First-principles data

We ran r2SCAN ΔSCF on Mo incorporated on the Ga sublattice (Mo<sub>Ga</sub>) in wurtzite gallium nitride (charge +3, atom: N with 1 Mo at 1.87 Å and 3 Ga at 2.08 Å, 1.9 Å from the defect) (remark: such values missed their lab check; less sure, as charge may have moved towards the hole) and found that its core-level N 1s binding-energy shift (relative to the perfect crystal) is 2.04 eV and its final-state (screening) part of the N 1s shift (relative to the perfect crystal) is -0.34 eV.
We ran r2SCAN ΔSCF on r2SCAN+rVV10 geometries on a Hf atom (in C6H20HfN3O3Sn; bonded to 3 O and N, and to 2 O of the surface) of the adsorbed product of the step Hf-O-H* + Sn(NMe2)4 → Hf-O-Sn(NMe2)3* + HNMe2 (earlier: HfCl4 binds at O-H and loses Cl as HCl, then H2O replaces the grafted group's Cl with OH, releasing HCl (three times)) on (101) surface of α-cristobalite SiO<sub>2</sub> with a single-silanol density of 4.9 nm⁻² (areal coverage of 0.61 per square nanometer) (remark: its lab check passed, but had no case like this; its calibration, in a metal, may not carry over; the product may have lower forms; less sure for a transition metal in a compound) and found that its core-level Hf 4f7/2 binding energy (from the vacuum level of the adsorbate-free surface, calibrated to one measured line) is 22.27 eV.
When (cyclopentadienyl)tris(dimethylamido)hafnium adsorbed on a full inhibitor layer of benzenethiol (bound by PhSH + OH* → C6H5S* + H2O; 4.2 per nm²), less one molecule per cell, on amorphous HfO<sub>2</sub> surface with an OH density of 6.7 nm⁻² (1.19 nm² supercell) is calculated with optB88-vdW//r2SCAN+rVV10 (remark: not checked against measurements; one patch of a glass that a learned potential made), the molecular adsorption energy (negative if bound) is -1.18 eV.
We ran HISS on a Si dangling bond (backed by two Si and one O) with added Cl near the interface of HfO2/SiO2 on Si(001) (0.6 Å into the Si from interface 1, the upper (001) face of Si against SiO2) (remark: one site in one model; the site was built around H, so may be tight; a lower structure may be missing; not checked against measurements) and found that its passivation reaction energy (negative if exothermic) exchanging atoms with Cl2 molecules (Fermi level at mid-gap of Si) is -2.67 eV and its passivation reaction energy (negative if exothermic) from HCl, releasing 1/2 H2 (Fermi level at mid-gap of Si) is -1.65 eV.